Simulation summary

Compound, Symmetry, Case, Functional, Remark, Result, expt.
Ac2SiBr2, P-3m1, -, rev-vdW-DF2, without LO-TO splitting, maximum zone-center phonon frequency (no LO-TO splitting) 257 cm^-1, -
ZrCrSi4C6, Pmm2, -, GGA-PBEsol, -, magnetic moment 0.0 μB per atom, -
HfTaSeTe3, Pm, -, rVV10, -, formation enthalpy -0.6 eV per atom, -
LaSc2O4, Cmcm, -, r2SCAN-L, -, electronic density of states near the Fermi level (within about 0.4 eV) 0.278 states/eV per atom, -
rutile SnO2, P42/mnm, -0.75% biaxial strain in the (100) plane, HSE, -, "theoretical minimum direct energy gap 2.993 eV; harmonic mean of the directional hole effective masses 1.394 m_e; total energy per atom referenced to zero strain 1.405 meV/atom; average in-plane normal stress (+ tensile, − compressive) -2.267 GPa", "unstrained SnO2 (rutile, P42/mnm): band gap 3.5 eV"
Ba2PbS3, P-3m1, P-3m1 order with 17% unlike pairs, CAM-B3LYP, doubtful: it includes the strain energy of another functional's geometry, energy relative to the P-3m1 ordering with 33% unlike pairs 0.954 meV/atom, -
BeCuGaS3, Cc, on the lattice of BeCuGaSe3, GGA-PBEsol, -, effective mass of electrons 0.17 m_e, -
PuRu2Si2, Fmmm, +1.2% biaxial strain in the (001) plane, GGA-PBEsol, not the ground state, lattice parameter a 5.856 Å; b-axis length 5.877 Å; cell length c 9.538 Å; mass density 10.16 g/cc; average nearest-neighbour interatomic distance 2.529 Å; minimum first-shell distance around Pu 3.160 Å, -
WRh3, I4/mmm, -, r²SCAN, -, aggregate shear-wave velocity V_S 3.356 km/s; Debye characteristic temperature from elastic data 460.6 K, -
CsBH2F2, P-4m2, Pmm2 order with 0% unlike pairs, rSCAN, doubtful: it includes the strain energy of another functional's geometry, energy difference ΔE with respect to the Imm2 ordered configuration -75.97 meV/atom, -
Bi2FeAlO6, P4/mmm, -, PBEsol+SOC, -, magnetic moment 0.2 μB per atom, -
Nb3VTe8, P-6m2, -, rVV10, -, bulk modulus 38 GPa, -